Pd<sub>6</sub>Cu<sub>7</sub> (P6<sub>3</sub>/mmc)
functional: r²SCAN
net spin moment: 0.00 μB per atom

Y2AgZn16 (R3m)
functional: r²SCAN
net spin moment: 0.00 μB per atom

Sc<sub>2</sub>RuSi<sub>2</sub> (C2/m)
functional: r²SCAN
net spin moment: 0.00 μB per atom

Bi<sub>3</sub>TeSe<sub>2</sub> (P-3m1)
functional: HSE06+D3
net spin moment: 0.00 μB per atom

Ag<sub>3</sub>TiTe<sub>4</sub> (Cmmm)
functional: r2SCAN+rVV10
remark: the magnetic order is undecided
net spin moment: 0.03 μB per atom

Sr<sub>3</sub>W<sub>2</sub>O<sub>9</sub> (R-3c)
functional: HSE06
net spin moment: 0.00 μB per atom

Ca2ZnSe3 (Cc)
functional: r2SCAN+rVV10
net spin moment: 0.00 μB per atom

PrAsO<sub>4</sub> (I4<sub>1</sub>/a)
functional: r²SCAN
remark: 4f moments left out
net spin moment: 0.00 μB per atom

ordered Hg<sub>0.2</sub>Cd<sub>0.8</sub>Te (R3m)
functional: HSE06
net spin moment: 0.00 μB per atom

KZnP (P4/nmm)
functional: r²SCAN
net spin moment: 0.00 μB per atom

Zn<sub>3</sub>TeS<sub>2</sub> (Imm2)
functional: r²SCAN
net spin moment: 0.00 μB per atom

Hf<sub>2</sub>CuGe<sub>4</sub> (Cmcm)
functional: r²SCAN
net spin moment: 0.00 μB per atom

Mg<sub>2</sub>HgCdSe<sub>4</sub> (I-42m)
functional: r2SCAN+rVV10
net spin moment: 0.00 μB per atom

TiCoGa<sub>5</sub> (P4/mmm)
functional: r²SCAN
net spin moment: 0.00 μB per atom

Ni(BF<sub>4</sub>)F (C2/c)
functional: r2SCAN+U
net spin moment: 0.00 μB per atom

Sc<sub>3</sub>MgAg<sub>4</sub> (P4/mmm)
functional: r²SCAN
net spin moment: 0.00 μB per atom

skutterudite KCo<sub>4</sub>Sb<sub>12</sub>
functional: PBEsol
net spin moment: 0.00 μB per atom

NiIr<sub>2</sub> (Pnma)
functional: r²SCAN
remark: the magnetic order is undecided
net spin moment: 0.38 μB per atom

ThRh<sub>5</sub>P<sub>2</sub> (Immm)
functional: r²SCAN
net spin moment: 0.00 μB per atom

B1 TiO
functional: PBEsol
net spin moment: 0.00 μB per atom

ThPd<sub>5</sub>Ag<sub>2</sub> (I4/mmm)
functional: r²SCAN
net spin moment: 0.00 μB per atom

BrF<sub>3</sub> (Cmc2<sub>1</sub>)
functional: HSE06+D3
net spin moment: 0.00 μB per atom

Fe3Si (I-42m)
functional: r²SCAN
net spin moment: 1.78 μB per atom
lab value: Fe3Si (D0_3 (AlFe3 type), Fm-3m): saturation moment per atom 1.21 μB (6.5 K)

W<sub>2</sub>SiB<sub>2</sub> (Cmmm)
functional: r²SCAN
net spin moment: 0.00 μB per atom